Simulation summary

Zr4ZnGa [P4/mcc], (101)-oriented surface, 4.1 Å film by HSE06 → E_vac − E_F 3.65 eV
Zr5P2Se4 [C2/m], neutral P interstitial, 33-atom cell, from the pure elements by vdW-DF3-opt1 (remark: doubtful: it includes the strain energy of another functional's geometry) → E_f 1.34 eV
Mg7PTe8 [P1], middle pair by TPSS (remark: doubtful: it includes the strain energy of another functional's geometry) → pair interaction energy E_int (negative values indicate attraction) -0.810 eV
MoOCl3 [C2], neutral O vacancy, 30-atom cell by r²SCAN+rVV10 → average nearest-neighbor outward relaxation at the defect site 0.576 Å, max. displacement of host atoms 0.584 Å
Ba3ScTi2O9 [P-3m1], neutral nitrogen interstitial (N_i), 30-atom cell by r²SCAN+D3(BJ)-ATM → N(E) within ~0.4 eV of E_F 0.001 states/eV per atom, net spin magnetisation per cell 1 μ_B, largest atomic spin magnetic moment 0.374 μ_B
LiIn2BiSeS [Imm2] by PBEsol → VRH shear modulus G 13.29 GPa, VRH Young's modulus 35.17 GPa, mixing enthalpy with respect to I-4m2 LiIn2BiSe2 and I-4m2 LiIn2BiS2 1.811 meV per atom, ν_H 0.324, longitudinal sound speed in the polycrystalline material 3.045 km/s, polycrystalline transverse sound velocity 1.555 km/s
Ag2HgSiS3Se [Cm], (010)-oriented surface, 3.9 Å film by PBEsol → ionization energy 5.73 eV
Pd7Cu5, (100) film, about 7 Å thick ({10-10} on the underlying hexagonal axes) by HSE06 → N(E) within ~0.2 eV of E_F 0.344 states/eV per atom
RbKMg2Bi2 [P4mm] by r2SCAN → VRH shear modulus G 13.16 GPa, VRH Young's modulus 32.60 GPa, single-crystal elastic constant C11 50.77 GPa, single-crystal elastic constant C12 6.94 GPa, single-crystal elastic constant C13 11.71 GPa, single-crystal elastic constant C33 29.14 GPa
TiCo2Se3 [P2_1/m], two-dimensional structure, 1 layer by r²SCAN+rVV10 → formation energy -0.61 eV per atom
BaAg2Zn2 [I4/mmm], (100)-oriented surface, 7.1 Å film by HSE06 → E_vac − E_F 3.13 eV
barium manganese fluoride [Cmc2_1], (010)-oriented surface, 22.6 Å film by HSE06 (remark: not the ground state) → largest atomic spin magnetic moment 4.428 μ_B
CaLa2Ir [R3m], strontium on the lanthanum site (SrLa) (site 1 of 2), 1 in 14 by PET-OMat-S (machine-learned potential) → substitution energy 0.59 eV
ZrTeHI [R3m], two-dimensional structure, 1 layer by HSE06+D3(BJ) → calculated energy band gap 2.25 eV
Sc5Se8 [C2/m], neutral selenium antisite on the scandium site (SeSc) (site 2 of 3), 26-atom cell by TASK → N(E) within ~0.4 eV of E_F 0.310 states/eV per atom
Hf2ZrNbN3 [R3m], (11-20)-oriented surface, 4.8 Å film by LDA (remark: doubtful: it includes the strain energy of another functional's geometry) → specific surface energy 2.69 J m⁻²
Sr2CaGa2Ge2 [Immm], neutral vacant calcium site (VCa), 35-atom cell, from the pure elements by PET-OMat-S (machine-learned potential) → E_f 2.22 eV
Sc2Pt9Zn [P4/mmm], neutral Pt vacancy (site 4 of 4), 24-atom cell by PBEsol → N(E) within ~0.4 eV of E_F 0.658 states/eV per atom
AgZnCdTlS4 [I-4] by PBEsol → incompressibility 64 GPa
wolframite-type gallium niobate, (010)-oriented surface, 16.7 Å film by HSE06 → nearest-neighbor distance averaged over all atoms 1.890 Å, slab thickness between the outermost nuclei 15.52 Å, shortest interatomic contact 1.849 Å
SrCaCdP2 [Cmc2_1] by r2SCAN → formation energy -1.11 eV per atom
Pb6STe5 [P-1], neutral vacant lead site (VPb) (next to 2 S and 4 Te), 24-atom cell, from the pure elements by HSE06 (remark: doubtful: it includes the strain energy of another functional's geometry) → E_f 2.32 eV
Ba3Ag8 [Immm], lithium on the silver site (LiAg) (site 1 of 4), 1 in 24 by PBEsol (remark: doubtful: it relaxed to a cell whose proportions differ from the given one's by over 8%) → N(E) within ~0.4 eV of E_F 0.394 states/eV per atom
CsZn4As3 [P4/mmm], Rb substituting for Cs, 1 in 4 by PBEsol+D3 → calculated energy gap between occupied and unoccupied states 0.000 eV